When PtRb2 (Fm-3m, no. 225) is calculated with LDA, the V/N is 35.9 Å3/atom.
When CdCa4SrSe6 (C2/m, no. 12) is calculated with PBEsol, the calculated electronic band gap is 1.94 eV.
When K2O (P42/mnm, no. 136) is calculated with OFR2, the me* is 0.36 m_e.
When P2SSe2 (R-3m, no. 166) is calculated with r2SCAN+D3(BJ), the calculated lowest direct band-gap energy E_dir is 0.453 eV.